Computed values

Calculations on the hydrolysis TS of the Al-N bond in the AlN cluster model Al(OH)2(H2O)-NHAl(OH)2(H2O), solvated in water (3 further explicit waters, in pure water, hydrolysis; at this point: Al-N breaks) with ωB97M-V/SMD//B3LYP-D4 yield a Wiberg bond order between the central Al and the leaving N of 0.13.

Calculations on the first transition state in the aqueous cleavage of the Al-N bond of Al(OH)2(H2O)-NHAl(OH)2(H2O) (a cluster model of AlN) by H2SO4 (3 further explicit waters, etchant at 1 mol/L, its parts already together, a path on which the metal first binds the new group; at this point: Al-O forms) with ωB97M-V/SMD//B3LYP-D4 yield a Wiberg bond order between the central Al and the leaving N of 0.49, an intrinsic atomic orbital partial charge on the central aluminum atom of 1.51 e, a leaving N atom charge (IAO) of -1.04 e and a WBI(Al–O, forming) of 0.15.